Calculated properties

PBE predicts that a 2D sheet of gallium telluride (under an in-plane biaxial strain of +2%) has a valence band maximum below the vacuum level of 5.22 eV.
PBE0@PBE gives a 2D sheet of indium monotelluride (under an in-plane biaxial strain of -2%) a valence band maximum below the vacuum level of 6.26 eV.
PBE predicts that a 2D sheet of Bi1 Sb1 Se1 Te2 (+0.8% in-plane uniaxial strain perpendicular to the shortest lattice vector) (remark: doubtful: the k-points may have missed a band edge, or a crossing of bands) has a valence band maximum below the vacuum level of 5.32 eV.
PBE gives a 2D sheet of tungsten dioxide a valence band maximum below the vacuum level of 6.34 eV.
PBE gives a 2D sheet of Mo2 S1 Se3 (uniaxially strained by +4% along a shortest lattice vector, transverse dimensions unchanged) (remark: doubtful) a valence band maximum below the vacuum level of 5.32 eV.
PBEsol+SOC predicts that a 2D sheet of S3 Se1 W2 (remark: doubtful) has a valence band maximum below the vacuum level of 5.15 eV.
AM05 predicts that a 2D sheet of Bi1 Sc1 Se1 Te2 (uniaxially strained by +4.8% along a shortest lattice vector, transverse dimensions unchanged) has a valence band maximum below the vacuum level of 5.56 eV.
PW91+SOC gives a sheet of Zn2PCl (remark: doubtful) a valence band maximum below the vacuum level of 4.14 eV.
SCAN predicts that a 2D sheet of Bi2 Ge1 Te4 (uniaxial Δa/a0 = +1%, with a the shortest lattice vector) (remark: doubtful) has a valence band maximum below the vacuum level of 4.80 eV.
WC predicts that a 2D sheet of molybdenum ditelluride has a valence band maximum below the vacuum level of 4.89 eV.
PBE predicts that a 2D sheet of Br4 Cd1 Co1 (under an in-plane biaxial strain of +1%) has a valence band maximum below the vacuum level of 6.27 eV.
r2SCAN gives a 2D sheet of gallium(II) sulfide (under an in-plane biaxial strain of +4.8%) a valence band maximum below the vacuum level of 6.28 eV.